Calculated properties

crystal, symmetry, case, method, remark, result
titanium disilicide (TiSi₂), Fddd, "C54 structure, axes b < a < c, in tension along [001], other stresses relaxed", DFT-PBEsol, not checked against measurements; in r2SCAN an instability sets in before the peak, engineering tensile strain at the peak stress 22.5 %
wurtzite AlN with Ge on 6.25% of the cation sites and compensating vacancies on 2.08% of the cation sites, -, "stress-free, one quasi-random Al44Ge3N48 cell, single domain", DFT-HSE06, not checked against measurements, "piezoelectric constant e33 1.59 C/m²; piezoelectric constant e31 -0.66 C/m²; piezoelectric constant e15 -0.32 C/m²; piezoelectric constant e31,f of a clamped film -1.12 C/m²"
"Si₀.₅Ge₀.₅(100)-(2×1) surface, each dimer atom capped by one H", -, "etch step (*Ge)2(*SiH)GeF + HF(g) + H2O(g) → (*Ge)2GeF2 + *SiH2 + H2O(g) (HF breaking the Ge-Si dimer bond, with H2O as the proton's relay), 1.22 nm² cell", HSE06-D3(BJ)//r2SCAN+rVV10, r2SCAN+rVV10 missed its lab check on barriers; one random arrangement of the alloy, activation barrier (from the adsorbed state) 1.57 eV; transition-state energy (relative to the separated reactants) 0.68 eV; reverse barrier (from the adsorbed products) 1.57 eV
"TiO₂:La (rutile, 2 La_Ti + 1 V_O in 12 f.u.)", -, "lowest arrangement found, stress-free, space group P1, the ideal rutile cell's axes a ≤ b, single domain at 0 K and fixed strain", DFT (LDA), "the same calculation in r2SCAN+rVV10 missed its lab check; the rutile cell is probably only metastable; the rutile cell is partly reconstructed; the rutile cell can't hold a distortion that may lower it; the cell is polar, so this may be a frozen ferroelectric's response; undoped rutile TiO2 comes out much too soft", "permittivity between fields of ±1 MV/cm (along b) 58.8; polarization induced by 1 MV/cm (along b, in the stiffer sense) 5.09 μC/cm²; energy density stored at 1 MV/cm (along b, in the stiffer sense) 2.53 J/cm³; polarization induced by 1 MV/cm (along b, in the softer sense) 5.14 μC/cm²; energy density stored at 1 MV/cm (along b, in the softer sense) 2.55 J/cm³"
wurtzite GaN, P63mc, "In on Ga's site next to interstitial H, charge +1, Cs symmetry, local vibrational mode: the 3rd highest of 6, a bend or wag of H across its bond to N", DFT-r2SCAN, -, share of the mode's kinetic energy (on the defect's H) 0.92; angle of the motion from the c axis (for the defect's H) 84 degrees
*SiCl₂OH → *SiCl₂ + *OH on the Si-terminated (112) facet of tetragonal-phase MoSi₂, -, -, rev-vdW-DF2, this method missed its lab check, activation barrier from the adsorbed reactant 0.06 eV
"loss of one H atom from adsorbed CH₂CH to the Mo(321) surface, leaving CH₂C* and H*", -, -, RPBE//rev-vdW-DF2, not checked against measurements, reaction energy (each species adsorbed separately) -0.56 eV
amorphous indium zinc oxide with an atomic In:Zn ratio of 1:2, -, "Zn atom (neighbours O at 1.95, 1.99 and 2.18 Å; H at 1.55 Å; nearest metal Zn at 2.73 Å; 1.55 Å from the defect) at interstitial H (charge -1; as H on metal; nearest metals Zn at 1.5 Å, In at 2.2 Å, Zn at 2.5 Å, In at 2.6 Å and Zn at 2.8 Å)", HSE06 on r2SCAN geometries, such values missed their lab check; a learned potential made the glass; usually not the lowest form at this charge; includes a lasting rearrangement of the glass, quadrupole coupling C_Q of ⁶⁷Zn 29.1 MHz; field-gradient asymmetry η 0.64
low-density non-crystalline InGaZnO₄ (mass density 5.24 g/cm³), -, "24 Zn atoms, defect-free, quenched sample 8", LAK on r2SCAN geometries, such values missed their lab check; a learned potential made the glass, mean size of the quadrupole coupling C_Q of ⁶⁷Zn (over all) 26.6 MHz; mean size of the quadrupole coupling C_Q of ⁶⁷Zn (over the 22 bonded to 4 O) 24.0 MHz
slab of Si(100)-(2×1) with each dimer atom capped by one H and 6.8 caps per nm² subsequently exchanged for Cl, -, "recoil ejection of SiCl from the surface, kick along the outward normal to the group SiCl as a whole, which has 3 Si-Si bonds to the surface and whose Si lies 1.94 Å below the highest atom, 1.18 nm² cell at 0 K, one trajectory after a recoil of 9.526 eV", r2SCAN molecular dynamics, -, kinetic energy of the SiCl along the normal (at 9.72 fs) 8.56 eV; kinetic energy of the SiCl along the normal (at 20.19 fs) 6.45 eV; kinetic energy of the SiCl along the normal (at 33.85 fs) 3.97 eV; kinetic energy of the SiCl along the normal (at 50.62 fs) 2.57 eV; kinetic energy of the SiCl along the normal (at 69.29 fs) 1.84 eV; kinetic energy of the SiCl along the normal (at 91.66 fs) 1.24 eV
W, Im-3m, Zn on W's site, DFT-PBEsol, this method missed its lab check, isotropic principal value of the elastic dipole (positive if it expands the crystal) -3.5 eV
clean Pt(111), -, "reaction MoO2Cl2 → MoO2Cl* + Cl* (dissociative adsorption), 1.07 nm² cell", rev-vdW-DF2//r2SCAN+rVV10, r2SCAN+rVV10 missed its lab check on barriers; a higher saddle may lie on the way; a lower path may exist; its electronic state is in doubt; the saddle covers only a later part of the step; the saddle may be that of another motion, activation barrier (from the start of the path) 0.07 eV; transition-state energy (relative to the separated reactants) -1.06 eV; reverse barrier 0.02 eV; overall barrier (largest rise from any state to a later one) 0.07 eV
elementary step *CN → *C + *N on Ru(0001) in the presence of 3.9 preadsorbed CN per nm², -, 1.02 nm² cell, optB88-vdW//rev-vdW-DF2, not checked against measurements, reaction energy (each species adsorbed separately) -0.43 eV
the (20-23) twin boundary in WC-type TaN, -, -, DFT-r2SCAN, not checked against measurements; a lower structure may exist; the cut leaves faces that lie above the crystal's plain ones, work of separation 4.43 J/m²
one Rh atom on free-standing monolayer h-BN with a six-atom hole (one ring) whose 6 rim atoms each carry one H, -, -, RPBE on r2SCAN+rVV10 geometries, not checked against measurements; a trap on the path costs more to leave; leaving the opening costs more, barrier to pass through the sheet from where it lands 0.26 eV
nickel (Ni), Fm-3m, "solute element Au at the (111)-oriented free surface, unreconstructed, with the A step (close-packed, with a square microfacet), on the vicinal (557) surface with terraces 12.0 Å wide, one Au per 7.3 Å of step, with Au in place of a top-layer Ni atom in the terrace's middle", DFT-PBEsol, -, magnetic moment of Au 0.0 μB